Computed values

At the HSE level, the (001) facet of ZrTaSi [I4/mmm] (21.9 Å thick) shows a work function φ of 3.04 eV.
According to SG4, the (100) facet of α-WB [I4₁/amd] (7.8 Å thick) has a work function φ of 4.64 eV.